Relaxed structures from a DFT study of the Ga vacancy at the Sb core of the 30° Shockley partial in GaSb (F-43m)

They can include metastable forms and reference structures, such as a clean host or a free molecule. Learned potentials proposed many of the starting structures, and made any amorphous part.

The defect in the dipole's cell (Ga287Sb288, charge -3), relaxed in r2SCAN:
575
Lattice="23.1983 -21.2788 1.0439 21.9976 21.2788 -0.9209 0 0 17.3492" pbc="T T T"
Sb 13.518 10.186 -0.4
Ga 16.041 11.056 -0.254
Ga 31.076 11.088 -0.305
Sb 18.589 6.625 -0.203
Sb 26.122 6.625 -0.165
Ga 21.095 7.504 -0.167
Ga 28.617 7.512 -0.22
Sb 21.082 10.163 -0.178
Sb 28.593 10.163 -0.222
Ga 23.587 11.048 -0.17
Sb 16.074 13.721 -0.223
Ga 26.101 14.597 -0.157
Ga 18.622 3.963 -0.134
Ga 26.185 3.971 -0.108
Sb 23.599 13.705 -0.13
Ga 18.596 14.597 -0.144
Sb 26.142 17.25 -0.078
Sb 18.666 17.256 -0.055
Ga 16.334 0.379 0.035
Ga 21.191 18.155 -0.024
Ga 23.807 0.427 0.05
Sb 18.986 -3.982 0.235
Ga 29.06 -3.094 0.261
Ga 14.035 -2.989 0.323
Sb 34.228 -3.873 0.431
Ga 11.617 -6.765 0.52
Ga 34.212 -6.561 0.53
Sb 13.877 -0.341 0.467
Sb 11.65 -4.162 0.563
Sb 9.091 -7.563 0.654
Ga 6.635 -3.114 0.786
Ga 36.775 -3.034 0.928
Sb 6.719 -0.45 0.971
Ga 4.278 0.464 1.056
Sb 44.607 -0.457 1.183
Ga 42.131 0.446 1.247
Sb 4.59 3.113 1.306
Sb 36.936 -0.387 1.406
Ga 7.16 3.953 1.391
Sb 7.199 6.628 1.48
Ga 37.317 4.061 1.623
Sb 12.287 2.776 1.733
Sb 37.354 6.699 1.66
Ga 9.736 7.497 1.681
Ga 12.257 11.096 1.744
Sb 34.83 3.225 1.825
Sb 14.786 6.592 1.841
Ga 32.357 7.574 1.801
Sb 32.341 10.211 1.831
Ga 14.698 3.906 1.903
Sb 29.882 6.639 1.937
Ga 17.291 7.496 1.944
Sb 17.303 10.164 1.927
Ga 29.938 3.983 2.004
Sb 22.361 6.619 2.01
Ga 24.861 7.504 2.004
Sb 24.84 10.159 1.994
Ga 19.816 11.047 1.986
Ga 27.339 11.05 1.954
Sb 19.842 13.708 2.027
Sb 27.346 13.7 1.99
Ga 22.353 14.596 2.049
Sb 10.747 -0.482 2.118
Sb 32.518 -0.431 2.13
Sb 19.914 3.08 2.057
Sb 27.454 3.089 2.063
Ga 22.412 3.961 2.072
Sb 22.413 17.254 2.138
Ga 24.925 18.153 2.117
Sb 25.12 -0.455 2.209
Ga 20.045 0.427 2.244
Ga 27.611 0.435 2.165
Ga 22.776 -17.269 2.35
Sb 17.56 -0.445 2.277
Sb 20.268 -18.166 2.383
Sb 22.841 -14.613 2.43
Ga 25.356 -13.731 2.441
Ga 22.825 -6.64 2.44
Sb 22.761 -3.986 2.37
Ga 17.714 -3.092 2.4
Ga 25.262 -3.107 2.373
Ga 17.851 -13.702 2.496
Sb 17.852 -11.055 2.524
Sb 25.374 -11.071 2.472
Ga 20.352 -10.172 2.474
Ga 27.892 -10.191 2.518
Sb 20.324 -7.521 2.458
Sb 27.879 -7.529 2.491
Ga 15.308 -6.623 2.543
Sb 15.234 -3.983 2.5
Sb 30.35 -3.976 2.474
Ga 32.861 -3.05 2.527
Ga 30.393 -6.637 2.571
Ga 10.352 -3.073 2.631
Sb 32.942 -11.097 2.679
Ga 12.849 -10.201 2.667
Sb 12.834 -7.566 2.703
Sb 35.478 -7.5 2.734
Ga 34.809 0.711 2.659
Ga 7.84 -6.675 2.837
Sb 7.888 -4.038 2.898
Ga 38.011 -6.653 2.979
Ga 8.319 0.337 3.002
Sb 38.068 -3.99 3.07
Ga 40.619 -3.126 3.167
Sb 3.072 -0.458 3.22
Ga 0.599 0.451 3.287
Sb 40.893 -0.47 3.4
Ga 38.426 0.397 3.503
Sb 8.454 3.014 3.535
Sb 38.54 3.089 3.734
Ga 11.047 3.833 3.792
Ga 36.111 7.568 3.849
Sb 11.001 6.542 3.87
Sb 13.516 10.172 3.94
Ga 33.622 4.176 3.986
Sb 33.587 6.783 3.981
Ga 13.507 7.485 3.978
Ga 31.09 11.065 4.025
Sb 16.083 3.041 4.102
Sb 18.572 6.605 4.126
Ga 28.625 7.521 4.112
Sb 28.595 10.17 4.111
Ga 16.034 11.056 4.082
Sb 16.061 13.725 4.119
Sb 23.696 3.083 4.249
Sb 31.204 3.095 4.156
Ga 18.59 3.936 4.193
Ga 26.186 3.968 4.226
Sb 26.131 6.624 4.168
Ga 21.081 7.492 4.168
Sb 21.077 10.155 4.155
Ga 23.584 11.045 4.165
Sb 23.606 13.704 4.204
Ga 18.585 14.596 4.199
Ga 26.112 14.599 4.175
Sb 13.583 -0.483 4.317
Ga 31.271 0.413 4.308
Sb 18.645 17.255 4.297
Sb 26.173 17.256 4.255
Ga 21.167 18.151 4.32
Sb 21.373 -0.453 4.391
Sb 28.801 -0.453 4.389
Ga 16.113 0.37 4.394
Ga 23.857 0.43 4.37
Sb 24.01 -18.163 4.511
Ga 26.54 -17.272 4.523
Ga 21.491 -3.104 4.529
Ga 19.025 -17.27 4.571
Sb 19.086 -14.613 4.645
Sb 26.608 -14.611 4.612
Ga 21.589 -13.725 4.607
Sb 21.601 -11.067 4.639
Ga 24.109 -10.185 4.637
Sb 24.088 -7.528 4.618
Ga 26.598 -6.652 4.644
Ga 19.069 -6.636 4.629
Sb 19.002 -3.989 4.559
Sb 26.539 -3.996 4.565
Ga 29.045 -3.098 4.605
Ga 29.139 -13.738 4.675
Sb 29.163 -11.068 4.7
Ga 16.604 -10.17 4.704
Sb 16.576 -7.526 4.692
Ga 14.015 -3.043 4.694
Sb 14.118 -11.08 4.799
Ga 31.689 -10.178 4.82
Sb 31.698 -7.498 4.766
Sb 34.247 -3.876 4.765
Ga 11.546 -6.623 4.855
Ga 34.22 -6.564 4.864
Sb 11.53 -3.97 4.851
Sb 9.076 -7.57 4.984
Ga 6.687 -3.128 5.104
Ga 36.818 -3.078 5.244
Sb 6.943 -0.466 5.196
Ga 34.898 0.704 5.173
Ga 4.447 0.446 5.34
Sb 44.52 -0.458 5.554
Ga 42.042 0.448 5.634
Sb 4.612 3.107 5.632
Sb 37.183 -0.459 5.689
Ga 7.17 3.961 5.672
Sb 7.203 6.632 5.801
Ga 37.344 4.065 5.919
Sb 37.364 6.701 5.994
Ga 9.741 7.482 5.994
Sb 12.308 2.966 6.134
Sb 34.873 3.202 6.074
Ga 12.257 11.093 6.079
Sb 14.786 6.593 6.183
Ga 32.349 7.582 6.185
Sb 32.338 10.216 6.189
Ga 14.814 3.912 6.251
Ga 29.929 3.988 6.303
Sb 22.361 6.616 6.341
Sb 29.875 6.642 6.276
Ga 17.3 7.488 6.279
Ga 24.862 7.499 6.335
Sb 17.302 10.156 6.26
Sb 24.836 10.153 6.329
Ga 19.817 11.039 6.321
Ga 27.335 11.036 6.292
Sb 27.331 13.685 6.333
Sb 32.744 -0.374 6.409
Sb 19.915 3.079 6.379
Sb 27.446 3.09 6.402
Ga 22.415 3.959 6.403
Sb 19.845 13.7 6.359
Ga 22.357 14.593 6.38
Ga 24.93 18.156 6.438
Sb 17.59 -0.459 6.514
Ga 20.073 0.426 6.526
Ga 27.563 0.436 6.547
Sb 22.419 17.251 6.464
Sb 25.087 -0.458 6.572
Sb 20.252 -18.165 6.726
Ga 22.765 -17.269 6.691
Sb 22.76 -3.989 6.711
Ga 17.742 -3.103 6.723
Ga 25.259 -3.11 6.713
Ga 12.646 0.326 6.676
Sb 22.834 -14.611 6.769
Ga 17.858 -13.701 6.828
Ga 25.35 -13.723 6.778
Sb 25.374 -11.063 6.809
Ga 20.353 -10.173 6.815
Sb 20.324 -7.522 6.8
Sb 27.888 -7.519 6.827
Ga 22.824 -6.642 6.782
Sb 15.271 -4.02 6.814
Sb 30.374 -3.954 6.805
Ga 32.889 -3.011 6.848
Sb 17.854 -11.053 6.864
Ga 27.894 -10.183 6.856
Ga 15.322 -6.66 6.872
Ga 30.407 -6.621 6.905
Sb 32.946 -11.107 7.012
Ga 12.85 -10.212 6.968
Sb 12.837 -7.578 6.963
Sb 35.472 -7.501 7.076
Ga 10.329 -3.253 7.132
Ga 7.825 -6.713 7.176
Ga 38.002 -6.65 7.329
Sb 7.832 -4.078 7.264
Sb 38.047 -3.985 7.438
Ga 40.592 -3.115 7.519
Sb 3.118 -0.452 7.481
Ga 7.965 0.451 7.497
Ga 0.644 0.452 7.566
Sb 10.334 -0.663 7.756
Sb 40.771 -0.451 7.797
Ga 38.284 0.486 7.942
Sb 8.405 3.075 7.881
Sb 38.512 3.145 8.086
Ga 11.005 3.859 8.23
Sb 10.987 6.559 8.214
Ga 36.109 7.572 8.184
Ga 33.637 4.014 8.297
Sb 33.624 6.67 8.306
Ga 13.507 7.484 8.322
Sb 13.514 10.169 8.276
Ga 16.038 11.045 8.418
Ga 31.075 11.075 8.367
Sb 16.151 3.07 8.47
Sb 31.17 3.125 8.482
Ga 18.648 3.966 8.534
Sb 18.592 6.625 8.465
Sb 26.121 6.623 8.507
Ga 21.1 7.503 8.505
Ga 28.616 7.507 8.453
Sb 21.081 10.161 8.494
Sb 28.591 10.158 8.451
Ga 23.587 11.045 8.503
Sb 16.07 13.714 8.451
Sb 23.596 13.702 8.544
Ga 18.593 14.593 8.529
Ga 26.098 14.591 8.515
Ga 31.399 0.481 8.552
Sb 23.692 3.08 8.586
Ga 26.184 3.969 8.564
Sb 26.131 17.246 8.596
Sb 18.662 17.252 8.62
Sb 21.32 -0.453 8.735
Sb 28.907 -0.442 8.685
Ga 16.454 0.427 8.719
Ga 23.808 0.426 8.719
Ga 21.187 18.152 8.65
Sb 24.019 -18.163 8.84
Ga 26.546 -17.272 8.847
Sb 14.01 -0.487 8.839
Ga 19.022 -17.267 8.916
Sb 26.61 -14.612 8.94
Ga 21.586 -13.725 8.947
Sb 18.998 -3.988 8.902
Sb 26.551 -3.986 8.899
Ga 21.488 -3.104 8.869
Ga 29.06 -3.092 8.935
Sb 19.082 -14.609 8.986
Ga 29.142 -13.745 9.005
Sb 21.605 -11.068 8.977
Sb 29.163 -11.073 9.035
Ga 16.596 -10.181 9.046
Ga 24.113 -10.183 8.975
Sb 16.566 -7.535 9.041
Sb 24.097 -7.526 8.954
Ga 19.059 -6.64 8.969
Ga 26.607 -6.644 8.979
Ga 14.049 -3.143 8.995
Sb 14.096 -11.061 9.138
Sb 31.692 -7.503 9.103
Sb 34.227 -3.874 9.105
Ga 31.688 -10.186 9.152
Ga 11.618 -6.815 9.185
Ga 34.211 -6.563 9.204
Sb 11.631 -4.207 9.194
Sb 9.084 -7.575 9.322
Ga 6.625 -3.13 9.453
Ga 36.775 -3.035 9.603
Sb 6.668 -0.454 9.617
Ga 4.231 0.472 9.725
Sb 44.603 -0.459 9.859
Ga 42.128 0.445 9.922
Sb 4.58 3.117 9.98
Ga 7.146 3.972 10.048
Sb 36.936 -0.388 10.081
Sb 7.188 6.64 10.15
Ga 37.317 4.06 10.298
Sb 37.355 6.698 10.336
Ga 9.731 7.483 10.351
Ga 12.257 11.091 10.418
Sb 12.355 3.03 10.498
Sb 34.83 3.225 10.501
Sb 14.803 6.621 10.524
Ga 32.358 7.572 10.475
Sb 32.342 10.209 10.506
Ga 14.863 3.953 10.609
Sb 29.883 6.639 10.612
Ga 17.318 7.505 10.621
Sb 17.307 10.169 10.602
Ga 27.34 11.042 10.629
Sb 10.38 -0.676 10.689
Sb 19.929 3.086 10.732
Sb 27.453 3.09 10.736
Ga 22.427 3.965 10.745
Ga 29.938 3.983 10.678
Sb 22.365 6.621 10.684
Ga 24.865 7.503 10.678
Sb 24.841 10.158 10.669
Ga 19.822 11.048 10.661
Sb 19.842 13.709 10.702
Sb 27.338 13.692 10.665
Ga 22.354 14.595 10.724
Sb 32.517 -0.43 10.804
Ga 27.612 0.436 10.838
Sb 22.41 17.253 10.813
Ga 24.921 18.151 10.794
Sb 25.122 -0.455 10.879
Ga 20.088 0.434 10.914
Ga 22.773 -17.269 11.024
Sb 22.768 -3.988 11.045
Ga 25.268 -3.107 11.047
Sb 17.606 -0.451 10.957
Ga 12.756 0.425 10.969
Sb 20.267 -18.167 11.057
Sb 22.838 -14.613 11.104
Ga 25.353 -13.73 11.114
Sb 25.372 -11.07 11.146
Ga 20.354 -10.176 11.149
Sb 20.329 -7.525 11.132
Ga 22.83 -6.642 11.114
Sb 30.349 -3.973 11.147
Ga 17.75 -3.103 11.073
Ga 17.852 -13.706 11.172
Sb 17.855 -11.059 11.202
Ga 27.889 -10.189 11.191
Sb 27.878 -7.528 11.165
Ga 15.318 -6.652 11.223
Ga 30.392 -6.633 11.242
Sb 15.269 -4.003 11.18
Ga 32.86 -3.049 11.2
Sb 32.943 -11.106 11.35
Ga 12.852 -10.21 11.343
Ga 10.357 -3.26 11.311
Ga 34.809 0.711 11.334
Sb 12.837 -7.572 11.381
Sb 35.477 -7.503 11.408
Ga 7.835 -6.705 11.511
Sb 7.854 -4.065 11.573
Ga 38.01 -6.656 11.653
Sb 38.067 -3.992 11.744
Ga 8.125 0.443 11.686
Ga 40.617 -3.127 11.842
Sb 3.063 -0.459 11.902
Ga 0.591 0.451 11.963
Sb 40.892 -0.471 12.076
Ga 38.426 0.397 12.178
Sb 8.446 3.065 12.212
Sb 38.54 3.089 12.409
Ga 36.111 7.569 12.525
Ga 11.028 3.861 12.618
Sb 10.995 6.564 12.558
Sb 13.515 10.174 12.616
Ga 33.622 4.177 12.661
Sb 33.588 6.784 12.658
Ga 13.514 7.489 12.673
Ga 31.096 11.067 12.702
Sb 16.137 3.082 12.833
Sb 31.203 3.096 12.831
Sb 18.589 6.623 12.81
Sb 26.135 6.626 12.844
Ga 21.098 7.503 12.846
Ga 28.629 7.523 12.787
Sb 21.084 10.163 12.832
Sb 28.599 10.173 12.788
Ga 23.591 11.05 12.842
Ga 16.036 11.056 12.76
Sb 16.061 13.726 12.794
Sb 23.702 3.085 12.927
Ga 18.647 3.961 12.883
Ga 26.191 3.97 12.901
Sb 23.609 13.708 12.88
Ga 18.585 14.596 12.875
Ga 26.116 14.599 12.853
Sb 26.172 17.257 12.931
Ga 23.869 0.433 13.044
Ga 31.271 0.414 12.983
Sb 18.644 17.255 12.972
Ga 21.167 18.151 12.997
Sb 21.387 -0.451 13.072
Sb 28.8 -0.451 13.063
Ga 16.287 0.431 13.1
Sb 24.007 -18.163 13.186
Ga 19.025 -17.271 13.247
Ga 26.535 -17.269 13.202
Sb 19.016 -3.993 13.241
Sb 26.54 -3.995 13.241
Ga 21.503 -3.104 13.204
Sb 19.087 -14.614 13.321
Sb 26.603 -14.609 13.286
Ga 21.59 -13.725 13.283
Sb 21.602 -11.068 13.316
Ga 24.11 -10.185 13.312
Sb 24.089 -7.529 13.294
Ga 26.599 -6.651 13.319
Ga 19.075 -6.642 13.303
Ga 14.019 -3.104 13.349
Ga 29.045 -3.097 13.28
Sb 13.787 -0.456 13.273
Ga 29.131 -13.732 13.354
Sb 29.161 -11.063 13.372
Ga 16.607 -10.172 13.381
Sb 16.581 -7.526 13.379
Sb 31.696 -7.493 13.433
Sb 34.246 -3.874 13.438
Sb 14.119 -11.078 13.479
Ga 31.685 -10.171 13.486
Ga 11.558 -6.629 13.538
Ga 34.22 -6.561 13.536
Sb 11.529 -3.965 13.568
Sb 9.082 -7.566 13.664
Ga 6.691 -3.138 13.796
Ga 34.898 0.704 13.848
Ga 36.818 -3.077 13.918
Sb 6.941 -0.473 13.915
Ga 4.442 0.446 14.021
Sb 44.521 -0.458 14.233
Ga 42.043 0.448 14.31
Sb 4.608 3.108 14.308
Sb 37.183 -0.458 14.364
Ga 7.16 3.967 14.389
Sb 7.199 6.641 14.474
Ga 37.344 4.065 14.594
Sb 34.872 3.202 14.749
Sb 37.364 6.702 14.67
Ga 9.727 7.519 14.678
Ga 12.257 11.103 14.755
Sb 12.303 3.012 14.893
Sb 14.791 6.606 14.872
Ga 32.35 7.587 14.861
Sb 17.305 10.164 14.938
Sb 32.34 10.221 14.868
Ga 14.824 3.928 14.976
Ga 29.93 3.99 14.979
Sb 22.367 6.622 15.021
Sb 29.877 6.645 14.952
Ga 17.305 7.497 14.963
Ga 24.867 7.503 15.011
Sb 24.841 10.158 15.006
Ga 19.821 11.044 14.998
Ga 27.339 11.041 14.969
Sb 19.848 13.704 15.035
Sb 27.337 13.69 15.011
Sb 32.743 -0.374 15.084
Sb 19.93 3.086 15.075
Sb 27.448 3.091 15.079
Ga 22.427 3.965 15.084
Ga 22.359 14.596 15.057
Sb 22.423 17.254 15.139
Ga 24.934 18.159 15.119
Sb 17.626 -0.457 15.24
Ga 20.099 0.434 15.212
Ga 27.564 0.436 15.224
Sb 25.087 -0.457 15.252
Sb 20.253 -18.165 15.401
Ga 22.765 -17.268 15.368
Sb 22.835 -14.611 15.445
Sb 22.76 -3.988 15.391
Ga 17.741 -3.106 15.393
Ga 25.26 -3.109 15.389
Ga 17.858 -13.7 15.504
Ga 25.35 -13.723 15.457
Sb 17.855 -11.053 15.541
Sb 25.375 -11.063 15.485
Ga 20.354 -10.172 15.49
Ga 27.895 -10.184 15.533
Sb 20.324 -7.522 15.479
Sb 27.889 -7.519 15.502
Ga 15.32 -6.632 15.548
Ga 22.825 -6.642 15.457
Sb 15.26 -3.986 15.519
Sb 30.374 -3.954 15.479
Ga 32.889 -3.011 15.523
Ga 12.85 -10.2 15.646
Ga 30.407 -6.621 15.578
Ga 12.649 0.411 15.566
Sb 32.94 -11.082 15.677
Sb 12.84 -7.564 15.654
Sb 35.473 -7.494 15.748
Ga 7.832 -6.706 15.859
Ga 10.336 -3.213 15.864
Ga 38.004 -6.647 16.004
Sb 7.846 -4.072 15.95
Sb 38.048 -3.982 16.112
Ga 40.593 -3.114 16.194
Sb 3.129 -0.451 16.168
Ga 0.654 0.453 16.242
Ga 8.002 0.474 16.203
Sb 10.343 -0.643 16.502
Sb 40.772 -0.449 16.472
Ga 38.285 0.487 16.617
Sb 8.436 3.101 16.564
Sb 38.512 3.146 16.76
Sb 10.977 6.614 16.873
Ga 36.108 7.576 16.859
Ga 11.03 3.94 17.021
Ga 33.637 4.015 16.972
Sb 33.624 6.671 16.981
Ga 13.502 7.505 17.008
Ga 31.399 0.481 17.228
Sb 16.136 3.052 17.174
Sb 31.17 3.124 17.157
Sb 23.694 3.082 17.268
Sb 21.319 -0.451 17.426
Sb 28.907 -0.444 17.362
Sb 24.021 -18.162 17.515
Ga 26.549 -17.274 17.532
Ga 21.478 -3.103 17.543
Ga 19.022 -17.266 17.592
Sb 26.613 -14.613 17.617
Ga 21.587 -13.723 17.624
Sb 24.096 -7.525 17.631
Ga 19.054 -6.632 17.643
Sb 26.551 -3.986 17.575
Sb 19.082 -14.608 17.661
Ga 29.147 -13.749 17.691
Sb 21.606 -11.066 17.653
Sb 29.165 -11.076 17.711
Ga 16.593 -10.171 17.718
Ga 24.113 -10.182 17.651
Sb 16.56 -7.523 17.716
Ga 26.607 -6.644 17.655
Sb 14.095 -11.057 17.814
Ga 31.687 -10.18 17.83
Sb 31.692 -7.499 17.778
